Computed values

RbCuZnTe₂ (I4̄m2, no. 119) was studied in DFT (r2SCAN), where its atomic volume equals 28.5 Å^3/atom. Within r²SCAN+rVV10, Bi₂Sc₂In₂S₉ (P2₁/m, no. 11) is found to have a net magnetic moment μ of 0.00 Bohr magnetons per atom. Within the study of adsorption in BEEF-vdW (on RPBE's structures), the (210) surface of Cu3AsTe4 (Pmn21) (slab: large) is found to have a Bayesian error estimate σ for the adsorption energy of hydrogen (BEEF-vdW) of 0.07 eV, a BEEF-vdW ensemble standard deviation of the CO adsorption energy of 0.12 eV and a Bayesian error estimate (BEEF-vdW) for the difference in hydrogen and CO adsorption energies of 0.14 eV. HgZn₄Ga₁₆Ge₃As₂₄(001) (P2, no. 3) (slab: large) was studied in DFT (r2SCAN), where its E_ads(H) from r2SCAN equals -0.44 eV, its E_ads(O) from r2SCAN equals 0.30 eV and its r2SCAN adsorption energy of H relative to that of O equals -0.74 eV. Within DD-r²SCANH, NdAlO₃ (Imma, no. 74) (remark: 4f levels left out) is found to have a DD-r2SCANH minimum direct gap minus fundamental gap of 0.05 eV. LaBeB₃O₇ (Pc, no. 7) was studied in hybrid DFT (HSE06), where its calculated min. direct gap equals 7.55 eV, its calculated fundamental gap including spin–orbit effects equals 7.35 eV, its crystal density equals 4.79 g cm⁻³ and its E_compound − E_competing phases equals -9 meV/atom. CuIn(CO₃)₂ (R3̄, no. 148) was studied in hybrid DFT (HSE06), where its net magnetic moment μ equals 0.00 Bohr magnetons per atom. Within r²SCAN, against HSE06's band edges, a copper dopant on a zinc site in pyrite-type ZnO₂ is found to have a defect donor level below the conduction band edge of 3.35 eV, a distance of the deepest charge transition level from the closer band edge of 1.96 eV and a dopant acceptor ionization energy EA − EV of 1.96 eV.